DFT results

crystal  case  functional  net spin magnetic moment per cell [μB]  maximum spin magnetic moment on a single atom [μB]
orthorhombic potassium niobium oxide  neutral F interstitial (F_{i}), cell size N_atoms = 30  LDA  1  0.433